When intermetallic Y₃Co₄ (Immm, no. 71) is calculated with r²SCAN, the net spin moment is 0.00 μB/atom. We ran r²SCAN on the copper magnesium oxide CuMgO₂ (Cmme, no. 67) and found that its net spin moment is 0.00 μB/atom. We ran r²SCAN on C₂Hf₃Sb (P6₃/mmc, no. 194) and found that its net spin moment is 0.00 μB/atom. When the zirconium tantalum carbide ZrTa₃C (Pnma, no. 62) is calculated with r²SCAN, the net spin moment is 0.00 μB/atom. When the cesium iodide CsI₃ (Pnma, no. 62) is calculated with r2SCAN+rVV10, the net spin moment is 0.00 μB/atom. We ran r²SCAN on the hafnium tantalum carbide HfTaC (F4̄3m, no. 216) and found that its net spin moment is 0.00 μB/atom. We ran r²SCAN on Ca5(BO3)3F (Cm) and found that its net spin moment is 0.00 μB/atom. We ran HSE on Sr7CdTi6Ir2O24 (P2) and found that its net spin moment is 0.00 μB/atom. When intermetallic Pt₅Cu₂Sn (Pbam, no. 55) is calculated with r²SCAN, the net spin moment is 0.00 μB/atom. We ran r²SCAN on intermetallic ScHf₃ (P6₃/mmc, no. 194) and found that its net spin moment is 0.00 μB/atom. We ran r2SCAN+rVV10 on the calcium neodymium telluride CaNd₂Te₄ (I4̄2d, no. 122) (remark: 4f moments left out) and found that its net spin moment is 0.00 μB/atom. When the potassium molybdenum oxide K₂Mo₂O₇ (P1̄, no. 2) is calculated with r2SCAN+rVV10, the net spin moment is 0.00 μB/atom. We ran r²SCAN on intermetallic YNiCu (Cmcm, no. 63) and found that its net spin moment is 0.00 μB/atom. When the calcium terbium selenide CaTb₂Se₄ (Pnma, no. 62) is calculated with r2SCAN+rVV10 (remark: 4f moments left out), the net spin moment is 0.00 μB/atom. We ran r²SCAN on the uranium molybdenum carbide UMoC₂ (Pnma, no. 62) and found that its net spin moment is 0.00 μB/atom. We ran r²SCAN on intermetallic AcPt₂In (Pnma, no. 62) and found that its net spin moment is 0.00 μB/atom.